DFT results

A top Al atom (originally bonded to 3 O and 3 F) carrying 1 acac (the surface has 1 F fewer) on fluorinated α-Al2O3(0001), with 15.3 F per nm² (1.37 nm² cell) was studied in r2SCAN+rVV10, where its QTAIM charge of the Al atom equals 2.61 e, its total Bader charge of the ligands equals -0.83 e, its outward displacement of the Al atom equals 0.04 Å, its shortest aluminum–surface bond length equals 1.76 Å and its CN of Al to the surface (remaining bonds, excluding ligands) equals 5. A top Al atom (originally bonded to 5 F) carrying 3 CH3 (the surface has 3 F fewer) on amorphous-state AlF₃ (1.39 nm² cell) was studied in r2SCAN+rVV10 (remark: a state may be metastable; one site of one small amorphous model), where its QTAIM charge of the Al atom equals 2.50 e, its total Bader charge of the ligands equals -2.26 e, its outward displacement of the Al atom equals 0.35 Å, its shortest aluminum–surface bond length equals 1.85 Å and its CN of Al to the surface (remaining bonds, excluding ligands) equals 2.